Calculated properties

Calculations on Co3GaN (Pm-3m) with WC yield an electronic density of states near the Fermi level (within about 0.2 eV) of 0.665 states/eV per atom, a spin polarization around the Fermi energy of -21.62 % and a largest on-site spin moment of 0.797 Bohr magnetons. Calculations on B1 lanthanum monotelluride with PBE yield an electronic density of states near the Fermi level (within about 0.2 eV) of 0.730 states/eV per atom, a ⟨vF⟩ of 6.115 10⁵ m/s, a G_VRH of 21.94 GPa, a modulus of elasticity (Hill average) of 58.12 GPa, an elastic stiffness constant C11 of 139.7 GPa and an elastic stiffness constant C12 of 12.90 GPa. With WC, we obtain for a free-standing 2D crystal of WSeO6 an electronic density of states near the Fermi level (within about 0.2 eV) of 0.252 states/eV per atom. With PBEsol, we obtain for ZrPtGe2Si2 (C2) an electronic density of states near the Fermi level (within about 0.2 eV) of 0.510 states/eV per atom.